Computed values

formula, symmetry, case, functional, result
WTaSSe3, P3m1, -0.75% biaxial strain in the (0001) plane, PBE+D3(BJ), lattice constant a 3.294 Å; lattice constant c 12.57 Å; density 8.909 g/cm³; mean distance to the nearest neighbour 2.519 Å; shortest distance from W to its first shell of neighbours 2.428 Å; longest distance from W to its first shell of neighbours 2.547 Å
InB3P2Sb2, R3m, -, SevenNet-0 (machine-learned potential), bulk modulus 87 GPa